1. Ga2Pt8Ta [No. 12]: r2SCAN quadrupole coupling size (Ga) 20.7 MHz, highest NQR line (Ga) 11.0 MHz
2. SrRuAl4 [Pmma]: r2SCAN quadrupole coupling size (Ru) 28.1 MHz, highest NQR line (Ru) 8.34 MHz
3. NaAc2MnO6 [P21/c]: r²SCAN+U quadrupole coupling size (Mn) 9.73 MHz, highest NQR line (Mn) 2.66 MHz, field gradient Vzz (Ac) 12.5 ×10²¹ V/m², field gradient's asymmetry (Ac) 0.62
4. Na2HAsO4 [P21]: r2SCAN quadrupole coupling size (As) 85.2 MHz, highest NQR line (As) 44.2 MHz
5. La2Ru3Si [R-3m]: r2SCAN quadrupole coupling size (Ru) 116 MHz, highest NQR line (Ru) 31.9 MHz, field gradient Vzz (Si) -2.90 ×10²¹ V/m², field gradient's asymmetry (Si) 0.00
6. InCo5Sc2Si2 [No. 127]: r2SCAN quadrupole coupling size (In) 90.5 MHz, highest NQR line (In) 14.9 MHz, field gradient Vzz (Si) 0.83 ×10²¹ V/m², field gradient's asymmetry (Si) 0.50
7. RhCoCs2S4 [No. 70]: r²SCAN+rVV10 quadrupole coupling size (Co) 59.3 MHz, highest NQR line (Co) 12.7 MHz, field gradient Vzz (Rh) 0.124 ×10²¹ V/m², field gradient's asymmetry (Rh) 0.11, field gradient Vzz (S) 9.68 ×10²¹ V/m², field gradient's asymmetry (S) 0.93
8. V2Mo [I4/mmm]: r2SCAN quadrupole coupling size (Mo) 0.338 MHz, highest NQR line (Mo) 0.101 MHz